DFT results

Co2NiSi3P6 (C2), -1.2% biaxial strain in the (010) plane | DFT (PBEsol) | N(E) within ~0.4 eV of EF 0.469 states/eV per atom | elastic strain energy 1.998 meV/atom | mean in-plane stress (negative in compression) -1.574 GPa
WPtS2Se2 (C2/m, #12) | r2SCAN+rVV10 | N(E) within ~0.4 eV of EF 0.334 states/eV per atom | Γ-point frequency of the computational cell's topmost phonon branch 356.0 cm^-1
Y2HfZn3 (C2/m) | HSE06 hybrid DFT | N(E) within ~0.4 eV of EF 0.642 states/eV per atom
Fe-Co-Ni compound Fe3CoNi (Cmcm, #63) | vdW-DF-cx | N(E) within ~0.4 eV of EF 1.159 states/eV per atom | spin polarisation in the vicinity of the Fermi level -33.49 % | highest spin moment of any atom 2.529 μB
LaLuIr4B4N2 (Cmmm) | r2SCAN meta-GGA | N(E) within ~0.4 eV of EF 0.170 states/eV per atom | Γ-point frequency of the computational cell's topmost phonon branch 1142 cm^-1
Sn3Hg2PbS6 (tin mercury lead sulfide) (P-31m, #162) | DFT-LDA | N(E) within ~0.4 eV of EF 0.264 states/eV per atom
Ca3Sc2O7 (I4/mmm) | DFT (PBEsol) | N(E) within ~0.4 eV of EF 0.839 states/eV per atom
ordered BaSr0.5Ca3.5Cd (I4mm, #107) | HSEsol+SOC | N(E) within ~0.4 eV of EF 0.846 states/eV per atom